First-principles data

cubic ZrV2O7 (space group Pa-3) was studied in r²SCAN, where its average volume per atom equals 17.7 Å³/atom.